Computed values

BEEF-vdW on rev-vdW-DF2 geometries predicts that an ordered monolayer of the thiol C11H24S (R-SH → RS* + H*, R = undecyl, H* on a surface anion) on uncovered (110) surface of TiO₂ with the rutile structure (remark: not checked against measurements; sensitive to the slab's thickness; a small difference, which magnifies errors; at one density or more, protons moved, so the layer isn't quite the equation's product) has a reaction energy per added molecule (on going from 2.61 to 3.49 per nm², negative if favourable) of -0.3 eV.